According to DFT (PBEsol), a monoclinic Al₂InPd₈(100) slab in C2/m (thickness t = 19.3 Å) has a density of states within about 0.2 eV of the Fermi energy of 0.431 states/eV per atom.
According to rev-vdW-DF2, the (110) surface of Mg2Rh3In in P4/mmm (8.9 Å film) has a density of states within about 0.2 eV of the Fermi energy of 0.613 states/eV per atom.